## baddeleyite-type HfO2, W_Hf–V_Hf pair, charge -3, spin 1/2, about C1 symmetry, nucleus: O with 1 W at 1.85 Å and 1 Hf at 2.01 Å, 1.85 Å from the atom with the most spin
r2SCAN on HSE06 geometries results
net spin on the atom (in its Voronoi cell): 0.082 electrons

## zinc-blende SiC, point defect Fe_Si, 3C polytype, charge +1, spin 1/2, about D2d symmetry, nucleus: Si with 4 C at 1.88 to 1.92 Å, 3.09 Å from the atom with the most spin, mean of 4 alike
DD-PBE0 on HSE06 geometries results
remark: the ground state is unsure; may be spin-contaminated
net spin on the atom (in its Voronoi cell): 0.011 electrons

## Si, point defect Ti_i, charge 0, spin 1, about C3v symmetry, nucleus: Si with 4 Si at 2.35 to 2.36 Å, 4.52 Å from the atom with the most spin, mean of 3 alike
PBEsol on HSE06 geometries results
remark: the ground state is unsure
net spin on the atom (in its Voronoi cell): 0.008 electrons

## ordered Hf0.5Zr0.5O2 [Pc], Ga_Hf–V_O pair, polar orthorhombic phase, Hf and Zr in alternate (001) planes, charge +2, spin 1/2, on the O site with 2 Hf and 1 Zr at a mean 2.11 Å, about C1 symmetry, nucleus: Hf with 7 O at 2.01 to 2.41 Å, 2.41 Å from the atom with the most spin
r2SCAN on HSE06 geometries results
net spin on the atom (in its Voronoi cell): -0.008 electrons